{"compound": "CuBi₂KS₄", "space_group": "C2/m", "method": "DD-r²SCANH with spin-orbit coupling", "computed electronic band gap [eV]": 1.3}
{"compound": "Au₂CaSi₂", "space_group": "I4/mmm", "method": "DFT (r2SCAN)", "width of the photon-energy range with indefinite permittivity [eV]": 0.00, "lightness L*": 71, "smallest principal plasma frequency ħω_p [eV]": 5.48, "plasmonic FOM (−Re ε/Im ε) at 633 nm": 0.00}